Calculated properties

hexagonal MoAl5 in P6322, No. 182, Ge at the Al position (site 2 of 3), on 1 of 30 sublattice sites by DFT (LDA) (remark: doubtful: it includes the strain energy of another functional's geometry) → substitution energy 0.5 eV
orthorhombic FeAl6 in Cmcm, No. 63, Hf at the Al position (site 2 of 3), on 1 of 24 sublattice sites by r²SCAN+SOC → substitution energy -0.2 eV
rhombohedral potassium metaniobate, Ra at the K position, on 1 of 7 sublattice sites by DFT-PBEsol → substitution energy -1.7 eV
orthorhombic YCuS2 in Pnma, No. 62, Se at the S position (4-fold site), on 1 of 16 sublattice sites by DFT-PBEsol → substitution energy 0.5 eV
chalcopyrite zinc germanium diarsenide, Se at the Zn position, on 1 of 16 sublattice sites by DFT (LDA) (remark: doubtful: it includes the strain energy of another functional's geometry) → substitution energy 2.1 eV
monoclinic ordered InP0.6As0.4 in C2/m, No. 12, Sn at the P position (site 2 of 2), on 1 of 9 sublattice sites by DFT (LDA) (remark: doubtful: it includes the strain energy of another functional's geometry) → substitution energy 0.5 eV
Mg7NiO8 in P4/mmm, In substituting for Mg (site 3 of 4), 1 in 28 by DFT-r2SCAN → substitution energy 4.6 eV
zincite (zinc monoxide), As at the Zn position, on 1 of 24 sublattice sites by r²SCAN+rVV10 → substitution energy 3.5 eV
Pt9CuSn2 in P4/mmm, Au substituting for Pt (site 4 of 4), 1 in 18 by DFT-r2SCAN → substitution energy 0.3 eV
rhombohedral Ti4MoC4N in R-3m, No. 166, Bi at the Mo position, on 1 of 4 sublattice sites by SG4 (remark: doubtful: it includes the strain energy of another functional's geometry) → substitution energy 7.7 eV
monoclinic Cs2Ge3Te5 in C2/m, No. 12, Ba at the Cs position, on 1 of 6 sublattice sites by DFT-PBEsol → substitution energy -1.2 eV
C-type lutetium disilicate, Cd at the Lu position, on 1 of 6 sublattice sites by r²SCAN+D3(BJ) → substitution energy 8.9 eV